stepped Nb(110) surface with a single Co adatom at a close-packed step / RPBE (remark: the same calculation in r2SCAN+rVV10 missed its lab check on barriers; functionals disagree on its spin; the slab's magnetism may be an artefact) / hop barrier on the terrace at the top of the step: 0.357 eV / diffusion barrier for hopping along the lower step edge: 0.392 eV / downhill hopping barrier across the step, from the upper edge: 1.064 eV / Ehrlich–Schwoebel barrier for hopping (step-descent saddle energy minus terrace saddle energy): 0.737 eV / downhill exchange barrier at the step, from the upper edge: 0.440 eV / Schwoebel barrier for exchange at the step edge (descent saddle less terrace saddle): 0.113 eV
a-GaZnO (Ga:Zn = 1:5), Zn atom (bonded to 4 O; 2.86 Å from the defect) at interstitial H (charge -1; as H on metal; nearest metals Zn at 1.7 Å, Zn at 2.0 Å, Zn at 2.4 Å, Zn at 2.5 Å and Zn at 2.9 Å) / HSE06 on r2SCAN geometries (remark: such values missed their lab check; a learned potential made the glass; usually not the lowest form at this charge) / C_Q (e²qQ/h) of ⁶⁷Zn: -24.9 MHz
reaction Ru(dmpd)2* → Ru(CH3C(CH2)CC(CH2)CH3)(dmpd)* + H* on Ru(10-11), dmpd: 2,4-dimethylpentadienyl / harmonic transition-state theory on RPBE//rev-vdW-DF2 (remark: the barrier may be far too high, as the path may not begin at the reactant's lowest pose; the reactant is unbound in this method, so this means little) / log10 of the forward rate constant in s⁻¹ at 200 °C: 4.4 / log10 of the forward rate constant in s⁻¹ at 300 °C: 5.8 / log10 of the forward rate constant in s⁻¹ at 400 °C: 6.8
low-density non-crystalline InGaZnO4 (mass density 4.75 g/cm³), Ga atom (neighbours O at 1.85, 1.86, 1.86 and 1.88 Å; nearest metal Zn at 2.82 Å; 1.75 Å from the defect) at an O vacancy with one H 3.6 Å away (charge 0; as H on metal; the missing O was bonded to 1 In, 2 Ga and 1 Zn; the metals nearest to the vacant site are Ga at 1.8 Å, Zn at 2.7 Å, Ga at 3.0 Å, Ga at 3.4 Å and Ga at 3.7 Å) / HSE06 on r2SCAN geometries (remark: not checked against measurements; a learned potential made the glass; this method's Ga and In couplings were 30 to 70% too small in two measured radicals; the isotropic part lacks core polarization; this form is never the stable one in HSE06) / isotropic average Tr(A)/3 of the ⁶⁹Ga hyperfine tensor: 33.8 MHz / ⁶⁹Ga principal HFCC (smallest in magnitude): 31.5 MHz / ⁶⁹Ga hyperfine principal value (intermediate in magnitude): 31.9 MHz / largest-magnitude principal value of the ⁶⁹Ga hyperfine tensor: 38.2 MHz
Ti(CH3)Cl3* dissociation to Ti(CH3)Cl2* + Cl* on the Ti5Si3(0001) surface exposing both Si and Ti / rev-vdW-DF2 (remark: this method puts whole depositions too far uphill; the program warned about an electronic state) / reaction energy for separately adsorbed reactants and products: -1.91 eV
polar o-phase (Pca21) Hf0.5Zr0.5O2 containing uncompensated O vacancies at a site concentration of 3.12%, film constrained in plane to the (001) net of the polar phase, biaxially strained by -2%, own lowest-energy orientation, alloy modeled by one Hf16Zr16O62 SQS / r2SCAN+rVV10 (remark: not checked against measurements) / total energy relative to the ferroelectric orthorhombic (Pca2_1) film: -20.5 meV per formula unit
aqueous cleavage of the Si-Si bond of Si(NH2)3-SiH3 (a cluster model of silicon-rich nitride) by HF2⁻, explicit solvation by 3 further H2O, 1 mol dm⁻³ etchant, by an associative mechanism / PBE0-D3(BJ)/SMD//B3LYP-D4 (remark: this method missed its lab check; the change with temperature is unreliable; probably overstates the barrier, as another protonated group would leave first; a lower path may exist) / log10 of the pseudo-first-order Eyring rate constant per bond in s⁻¹ at 80 °C and 1 mol/L etchant: 2.6
the aqueous cleavage of the Si-N bond of SiF3-N(SiH3)2 (a cluster model of silicon nitride) by NH2OH (by its O), 3 further explicit waters, etchant at 1 mol/L, associative path / ωB97M-V/SMD//B3LYP-D4 (remark: this method missed its lab check; ωB97M-V's Si-N barriers are far below those from measured etch rates) / contribution of the gas-phase electronic energy to Δ‡G at T = 25 °C: 22.0 kJ/mol / implicit solvation contribution to the free energy barrier at 25 °C: 49.2 kJ/mol / ZPE contribution to ΔG‡ at 25 °C: -6.7 kJ/mol / finite-temperature enthalpy correction to the Gibbs free energy barrier (without ZPVE) at 25 °C: 2.2 kJ/mol / contribution of the entropy of activation to ΔG‡ at 25 °C (−TΔS‡): -8.4 kJ/mol
isolated H2 molecule on a perfect, unsupported 1H-MoTe2 monolayer / rev-vdW-DF2 on r2SCAN+rVV10 geometries (remark: r2SCAN+rVV10 missed its lab check on the few such cases measured) / adsorption energy E_ads in the physisorbed state (negative when bound): -0.046 eV
Ge(111), with one H on each top Ge atom, etch step (*Ge)GeH3 + H2O(g) → *GeH + GeH3(OH)(g) (H2O breaking the last Ge-Ge back bond), 1.25 nm² cell / RPBE//r2SCAN+rVV10 (remark: r2SCAN+rVV10 missed its lab check on barriers) / activation energy Ea with respect to the adsorbed reactant state: 1.50 eV / energy of the transition state with respect to the infinitely separated reactants: 1.65 eV / Ea,rev (from adsorbed products): 1.16 eV / overall Ea (max. rise from any state to a later one, incl. desorption): 1.65 eV
amorphous oxide with a metal composition of In:Ga:Zn = 3:2:1, Zn atom (bonded to 4 O; to 5 O without the defect; 3.63 Å from the defect) at interstitial H (charge +1; as a hydroxyl; nearest metals Zn at 2.4 Å, In at 2.6 Å, Zn at 2.8 Å, Ga at 3.2 Å and Ga at 3.4 Å) / LAK on r2SCAN geometries (remark: such values missed their lab check; a learned potential made the glass; the sign means little, as η is near 1) / C_Q (e²qQ/h) of ⁶⁷Zn: -16.4 MHz
single B atom on free-standing 1L h-BN with a one-ring hexavacancy, landing-site geometry / HSE06-D3(BJ) on r2SCAN+rVV10 geometries / M_tot (spin): 1 μ_B / theoretical zone-center energy gap in a periodic sheet of 66 atoms: 2.32 eV
MgZn7Se8 (space group F-43m), Sn on Mg's site, an ordered alloy, with the pure elements as reservoirs / HSE06 hybrid DFT (remark: not checked against measurements) / defect formation energy at mid-gap: 2.99 eV / thermodynamically stable charge state at EF = E_VBM + Eg/2: 2 e / defect formation energy ΔHD,q (q = +2, EF = EV): 0.50 eV / defect formation energy ΔHD,q (q = +1, EF = EV): 1.93 eV / defect formation energy ΔHD,q (q = 0, EF = EV): 3.70 eV
zinc-blende cadmium telluride, Zn substituting for Cd, most stable geometry for each charge state / DD-r2SCAN (remark: not checked against measurements) / isotropic elastic dipole in charge state 0 (positive for lattice expansion): -3.7 eV
a-InZnO (In:Zn = 1:2), Zn atom (bonded to 4 O; 2.74 Å from the defect) at an O vacancy holding one H (charge +1; as H on metal; the missing O was bonded to 1 In and 3 Zn; nearest metals Zn at 1.7 Å, In at 1.9 Å, Zn at 2.2 Å, Zn at 2.7 Å and In at 3.3 Å) / LAK on r2SCAN geometries (remark: such values missed their lab check; a learned potential made the glass) / C_Q (e²qQ/h) of ⁶⁷Zn: 26.1 MHz
OSG network (SiCOH) of composition Si30C10O55H30 with a third as many CH3 groups as silicon atoms, reaction Si-O + CH3OH → Si-OCH3 + H-O of one molecule with one Si-O bond, scission of a representative 1.64 Å bond, with 3 O and 1 C around the attacked silicon and 2 Si subtending 132° at the leaving oxygen / PBE0-D3(BJ) on r2SCAN+rVV10 geometries (remark: the glass is a bond-switching model) / theoretical electronic gap of the cell at k = 0 before the gas molecule enters: 7.95 eV / theoretical Eg (supercell, Γ, pre-reaction complex): 7.28 eV / theoretical supercell bandgap at the Γ point in the transition state: 7.26 eV / theoretical Γ-point electronic gap of the cell in the reaction's final state: 7.91 eV
SiO2/4H-SiC(11-20) stack, Si atom (bonded to 3 O at 1.61 to 1.67 Å and 1 Si at 2.37 Å; 1.1 Å from the defect's centre; 2.1 Å into the amorphous SiO2 from the interface) at an O vacancy (charge -2; 2.0 Å into the amorphous SiO2 from the interface) in a stack / HSE06 ΔSCF (remark: atoms' shifts narrowly missed their lab check; one small model of the interface; its carriers may lie in a trap of the stack's own; the defect has rebonded away from its first site; the frozen core made Si's shifts 12% too large in test molecules; not converged with the cell's size) / ΔBE (Si 2p, same atom, with defect minus without): -2.74 eV
amorphous GeS2 network, reaction S-S + HCl → S-Cl + H-S of one molecule with one S-S bond, at one 2.06 Å bond picked for a low transition state, with the attacked S bonded to 1 S and 1 Ge, and the leaving S to 2 S at an angle of 107° to the bond, before the molecule comes / r2SCAN+rVV10 (remark: a learned potential made the glass) / partial charge of the attacked sulfur from Bader analysis: -0.35 e / partial charge (Bader) on the leaving S: 0.02 e
alpha-Al2O3 (space group R-3c), As on O's site, net spin 0 μB at charge +1 and 1 μB at charge 0 / DD-r2SCAN / ΔQ in the one-dimensional configuration coordinate diagram (+1/0): 6.88 amu^½ Å / maximum atomic displacement between charge states +1 and 0: 0.69 angstrom
additional rhodium atom in the amorphous HfAl2O5 matrix, charge +3, Fermi level at the gap centre, ⟨lowest-energy site⟩ averaged over the simulation cells / r2SCAN+rVV10 on r2SCAN geometries (remark: not checked against measurements; a learned potential made the glass; the glass settled further in some cells) / formation energy in the Rh-rich limit (bulk Rh reference): 4.00 eV / E_sol vs. isolated Rh atom: -1.79 eV
amorphous Ga-Zn oxide (Ga:Zn = 1:2), O atom (neighbours Ga at 1.83 Å (which has 4 O), Ga at 1.95 Å (5 O), Zn at 2.14 Å (4 O), Zn at 2.37 Å (5 O); 2.97 Å from the defect) at an O vacancy (charge +2; the missing O was bonded to 2 Ga and 1 Zn; nearest metals Zn at 2.8 Å, Ga at 2.9 Å, Ga at 3.0 Å, Zn at 3.0 Å and Ga at 3.3 Å) / r2SCAN meta-GGA (remark: not checked against measurements; a learned potential made the glass; includes a lasting rearrangement of the glass; without the cell's charged background, about 0.2 eV higher per unit of positive charge; with the core hole its sign may differ) / initial-state chemical shift of the O 1s binding energy from its mean in the defect-free film: 0.40 eV / initial-state O 1s core-level binding energy shift relative to the same atom in the defect-free structure: 0.54 eV
HZO (space group No. 65), Ar in an interstitial position, best-case growth conditions for incorporation, μ_Ar = 0 eV with the elemental standard state as zero / r2SCAN with HSE06 band edges (remark: a lower state may be missing; not checked against measurements) / defect formation energy ΔHD,q (q = +1, EF = EV): 5.04 eV / defect formation energy ΔHD,q (q = 0, EF = EV): 6.18 eV / defect formation energy at mid-gap: 6.18 eV
amorphous HfO2 on amorphous InGa3Zn2O8, In atom (bonded to 5 O at 2.06 to 2.32 Å and 1 N at 2.30 Å; bonded to the added N; 2.0 Å into the amorphous InGa3Zn2O8 from the interface) at an O vacancy with added N (charge +3; spin moment 2 μB; 0.1 Å into the amorphous HfO2 from the interface) in a stack / r2SCAN ΔSCF on HSE06 geometries (remark: atoms' shifts narrowly missed their lab check; one small model of the interface; the mean of any spin-split line; includes a wider rearrangement of the stack; atoms move off their sites) / ΔBE (In 3d, same atom, with defect minus without): 0.51 eV
clean (111) surface of bixbyite Y2O3, etch step (*Br)2(*O)2(*OH)3YBr → the surface without it + YBr3(g) (YBr3 leaving; once the site has reacted with 3 HBr), 1.94 nm² supercell / RPBE//r2SCAN+rVV10 (remark: not checked against measurements) / ΔE_rxn (to separated products): 3.17 eV